Calculated properties

With MACE-MPA-0 (machine-learned potential), we obtain for Cr3C2 (R-3c) (remark: without LO-TO splitting) a highest-frequency Γ mode without LO–TO splitting of 585 cm^-1. With PBEsol+DMFT, we obtain for Pb substituting for Sn in Ba3MnSn2O9 (P-3m1) (1 in 4) a maximum PM-phase persistent d-shell moment of 3.008 Bohr magnetons and a largest equal-time local magnetic moment of any d shell of 3.207 Bohr magnetons. With WC, we obtain for Pb substituting for Sn (next to 10 Nb and 2 Ta) in Ta2Nb10Sn3As (Pmmm) (1 in 6) a density of states within about 0.4 eV of the Fermi energy of 1.010 states/eV per atom. With GW (G0W0 from HSE06), we obtain for SrVSbO6 (Cm) a calculated band-gap energy of 4.39 eV. Calculations on AlInPt4Y2(10-10) surface (No. 164) (3.8 Å film) with DFT (PBEsol) yield a calculated band-gap energy of 0.00 eV. With DFT (PBEsol), we obtain for Al4AuPd(101) surface (No. 123) (10.3 Å film) a density of states within about 0.2 eV of the Fermi energy of 0.391 states/eV per atom. Calculations on HgCdRbCsSb2 (No. 156) with DFT (r2SCAN) yield a calculated energy gap between occupied and unoccupied states of 0.000 eV. With DFT (PBEsol), we obtain for Mo substituting for Pb in rock-salt PbSe (Fm-3m) (1 in 16) (remark: doubtful: the moment doesn't fit the electron count, so bands are partly filled on this k-mesh) a calculated energy gap between occupied and unoccupied states of 0.000 eV. With DFT (PBEsol), we obtain for Ir2Fe25 (No. 160) (far pair) (remark: doubtful: the cells may be in different spin or electronic states, so their differences needn't come from the stated change) a pair interaction energy E_int (negative values indicate attraction) of -0.147 eV. Calculations on a neutral Ba vacancy in BaZn2Al (R3m) (32-atom cell, from the pure elements) with PET-MAD-S 1.6 (machine-learned potential) yield a formation enthalpy of 2.48 eV. Calculations on Cs2YbBr3Cl (Immm) with hybrid DFT (HSE06) yield an atomic volume of 39.7 Å³/atom. Calculations on a germanium-on-gallium substitution (Ge_Ga) (site 1 of 2) in AlGa3N2P2 (No. 38) (1 in 18) with hybrid DFT (HSE06) yield a ΔE_sub of 1.19 eV.